Zn4S2SeTe (Pm) (-0.8% uniaxial strain along [100]) was studied in Stillinger-Weber (force field), where its energy relative to the unstrained cell equals 0.489 meV/atom and its uniaxial stress, positive in tension equals -0.813 GPa.

Within PET-OMAD-S (machine-learned potential), rhombohedral InAlSb2 (#160) ((0001) plane strained biaxially by +1.5%, remaining dimensions unchanged) is found to have an energy relative to the unstrained cell of 5.059 meV/atom and a mean in-plane stress, positive in tension of 1.654 GPa.

spinel CdIn2O4 (Fd-3m) (-1.2% biaxial strain in the (111) plane) was studied in SOGGA11, where its energy relative to the unstrained cell equals 3.229 meV/atom and its mean in-plane stress, positive in tension equals -2.570 GPa.

In3Al2GaSb6 (P31m) (-0.75% biaxial strain in the (0001) plane) was studied in r2SCAN meta-GGA, where its energy relative to the unstrained cell equals 1.249 meV/atom and its mean in-plane stress, positive in tension equals -0.839 GPa.